Computed values

Task: estimate the DFT (PBEsol) result for MgPdIn (space group F-43m).
Answer: formation energy -0.44 eV atom⁻¹

Task: estimate the DFT (PBE) result for Zr4Cu3 (space group P6/mmm).
Answer: formation energy -0.08 eV atom⁻¹

Task: estimate the DFT (r2SCAN) result for Os2VGa (space group Fm-3m).
Answer: formation energy -0.32 eV atom⁻¹

Q: What does r²SCAN+rVV10 give for NaTlO (space group R3m)?
A: The formation energy is -1.09 eV atom⁻¹.

Task: estimate the DFT (r2SCAN) result for HoB2 (space group P6/mmm).
Answer: formation energy -0.68 eV atom⁻¹

Q: What does DFT (r2SCAN) give for LiCdScF6 (space group P-31c)?
A: The formation energy is -3.40 eV atom⁻¹.

Q: What does DFT (r2SCAN) give for Ca3Y(BO3)3 (space group Ama2)?
A: The formation energy is -3.19 eV atom⁻¹.

Task: estimate the r²SCAN+rVV10 result for NaCaBe4As4 (space group Cmmm).
Answer: formation energy -0.53 eV atom⁻¹

Task: estimate the DFT (r2SCAN) result for MoZn9 (space group R3m).
Answer: formation energy 0.04 eV atom⁻¹

Q: What does r²SCAN+rVV10 give for InSiTe3 (space group P-31m)?
A: The formation energy is -0.30 eV atom⁻¹.

Q: What does r²SCAN+rVV10 give for Mg2NiSn (space group Fm-3m)?
A: The formation energy is 0.01 eV atom⁻¹.

Task: estimate the r²SCAN+rVV10 result for Cs2B4O7 (space group Fdd2).
Answer: formation energy -2.57 eV atom⁻¹

Task: estimate the DFT (r2SCAN) result for K2Si3O7 (space group R-3m).
Answer: formation energy -2.74 eV atom⁻¹

Task: estimate the r²SCAN+rVV10 result for LiSCN (space group C2/m).
Answer: formation energy -0.44 eV atom⁻¹

Task: estimate the DFT (r2SCAN) result for BaCuScS3 (space group Cmcm).
Answer: formation energy -1.89 eV atom⁻¹

Q: What does DFT (r2SCAN) give for Rb2YF5 (space group Cmcm)?
A: The formation energy is -3.73 eV atom⁻¹.

Task: estimate the r²SCAN+rVV10 result for Ta3O7F (space group Cmm2).
Answer: formation energy -3.20 eV atom⁻¹

Q: What does DFT (r2SCAN) give for Li2PbGeS4 (space group P4122)?
A: The formation energy is -0.77 eV atom⁻¹.

Task: estimate the r²SCAN+rVV10 result for BaTe3 (space group P-421m).
Answer: formation energy -1.08 eV atom⁻¹

Q: What does r²SCAN+rVV10 give for LuY2ScCl6 (space group Cm)?
A: The formation energy is -2.17 eV atom⁻¹.

Q: What does r²SCAN+rVV10 give for Ba2ZnGeSi2 (space group Imm2)?
A: The formation energy is -0.55 eV atom⁻¹.

Q: What does hybrid DFT (HSE06) give for beta-tin(II) sulfide?
A: The formation energy is -0.41 eV atom⁻¹.
As measured, SnS (Pnma) has a formation enthalpy of -100 kJ/mol (298 K).

Task: estimate the DFT (PBEsol) result for gallium(III) oxide (space group Cc).
Answer: formation energy -1.91 eV atom⁻¹
In experiments on Ga2O3 (C2/m), the formation enthalpy is -1080 kJ/mol (298 K).

Q: What does r²SCAN+rVV10 give for Tl2PdBr2Cl2 (space group Cmmm)?
A: The formation energy is -0.87 eV atom⁻¹.

Task: estimate the DFT (r2SCAN) result for Li2PdPt (space group P63/mmc).
Answer: formation energy -0.52 eV atom⁻¹

Task: estimate the DFT (PBEsol) result for SrAu2Zn3 (space group P6/mmm).
Answer: formation energy -0.43 eV atom⁻¹

Q: What does r²SCAN+rVV10 give for CuCrS2 (space group R3m)?
A: The formation energy is -0.78 eV atom⁻¹.

Task: estimate the r²SCAN+rVV10 result for zinc cyanamide (space group R-3m).
Answer: formation energy -0.14 eV atom⁻¹

Task: estimate the DFT (r2SCAN) result for BaLa2O4 (space group Fd-3m).
Answer: formation energy -3.41 eV atom⁻¹

Task: estimate the r²SCAN+rVV10 result for Hg3SbF6 (space group P-31m).
Answer: formation energy -1.85 eV atom⁻¹

Task: estimate the DFT (PBE) result for Cu2ZrGa (space group Fm-3m).
Answer: formation energy -0.30 eV atom⁻¹

Q: What does DFT (PBE) give for ScNi4As2 (space group P42/mnm)?
A: The formation energy is -0.58 eV atom⁻¹.